Calculated properties

gaseous MeN=CH2⁺, doublet, cation of: N-methylmethanimine by ωB97X-D3(BJ) → minimum C-H bond length 1.091 Å, r_max(C–H) 1.102 Å, minimum C-N bond length 1.232 Å, r_max(C–N) 1.417 Å
gaseous Et2O, name: diethyl ether by ωB97X-D3(BJ) → minimum C-H bond length 1.101 Å, r_max(C–H) 1.109 Å, internuclear distance of the C–C bond 1.517 Å, carbon–oxygen bond length 1.414 Å
gaseous Me-amd, name: the neutral radical of the N,N'-dimethylacetamidinato ligand by ωB97X-D3(BJ) → minimum C-H bond length 1.097 Å, r_max(C–H) 1.106 Å, minimum C-N bond length 1.324 Å, r_max(C–N) 1.444 Å, internuclear distance of the C–C bond 1.513 Å
gaseous MeCpH, name: 1-methylcyclopentadiene by ωB97X-D3(BJ) → minimum C-H bond length 1.092 Å, r_max(C–H) 1.106 Å, shortest bond distance r(C–C) 1.348 Å, longest C–C bond distance 1.510 Å
gaseous MeCH=NH⁺, doublet, cation of: ethanimine by ωB97X-D3(BJ) → minimum C-H bond length 1.087 Å, r_max(C–H) 1.107 Å, carbon–carbon distance 1.495 Å, carbon–nitrogen bond length 1.235 Å, nitrogen–hydrogen bond length 1.018 Å
gaseous MeNHNH2, name: methylhydrazine by ωB97X-D3(BJ) → minimum C-H bond length 1.093 Å, r_max(C–H) 1.103 Å, carbon–nitrogen bond length 1.453 Å, minimum N-H bond length 1.011 Å, r_max(N–H) 1.020 Å, nitrogen–nitrogen distance 1.418 Å
gaseous Hacac, name: acetylacetone (enol) by ωB97X-D3(BJ) → minimum C-H bond length 1.090 Å, r_max(C–H) 1.101 Å, shortest bond distance r(C–C) 1.371 Å, longest C–C bond distance 1.511 Å, minimum C-O bond length 1.244 Å, r_max(C–O) 1.325 Å
gaseous iPrCp⁻, singlet, anion of: isopropylcyclopentadienyl radical by ωB97X-D3(BJ) → minimum C-H bond length 1.096 Å, r_max(C–H) 1.107 Å, shortest bond distance r(C–C) 1.415 Å, longest C–C bond distance 1.538 Å
gaseous HMe-amd⁺, doublet, cation of: N,N'-dimethylacetamidine by ωB97X-D3(BJ) → minimum C-H bond length 1.097 Å, r_max(C–H) 1.110 Å, minimum C-N bond length 1.308 Å, r_max(C–N) 1.465 Å, internuclear distance of the C–C bond 1.500 Å, nitrogen–hydrogen bond length 1.012 Å
gaseous Hdmamp, name: 1-dimethylamino-2-methyl-2-propanol by ωB97X-D3(BJ) → minimum C-H bond length 1.099 Å, r_max(C–H) 1.111 Å, minimum C-N bond length 1.456 Å, r_max(C–N) 1.466 Å, shortest bond distance r(C–C) 1.532 Å, longest C–C bond distance 1.541 Å
gaseous guan⁻, singlet, anion of: the neutral radical of the N,N'-diisopropyl-2-dimethylamidoguanidinato ligand by ωB97X-D3(BJ) → minimum C-H bond length 1.099 Å, r_max(C–H) 1.113 Å, internuclear distance of the C–C bond 1.536 Å, minimum C-N bond length 1.315 Å, r_max(C–N) 1.464 Å
gaseous α-terpinene, name: 1-isopropyl-4-methyl-1,3-cyclohexadiene by ωB97X-D3(BJ) → minimum C-H bond length 1.093 Å, r_max(C–H) 1.108 Å, shortest bond distance r(C–C) 1.344 Å, longest C–C bond distance 1.538 Å
gaseous MeCHO⁺, doublet, cation of: acetaldehyde by ωB97X-D3(BJ) → minimum C-H bond length 1.087 Å, r_max(C–H) 1.116 Å, carbon–carbon distance 1.507 Å, carbon–oxygen bond length 1.198 Å
gaseous HNsBu2, name: di-sec-butylamine by ωB97X-D3(BJ) → minimum C-H bond length 1.100 Å, r_max(C–H) 1.112 Å, shortest bond distance r(C–C) 1.526 Å, longest C–C bond distance 1.533 Å, carbon–nitrogen bond length 1.466 Å, nitrogen–hydrogen bond length 1.013 Å
gaseous tBu⁻, singlet, anion of: tert-butyl radical by ωB97X-D3(BJ) (remark: the ion is at best metastable) → minimum C-H bond length 1.108 Å, r_max(C–H) 1.140 Å, internuclear distance of the C–C bond 1.514 Å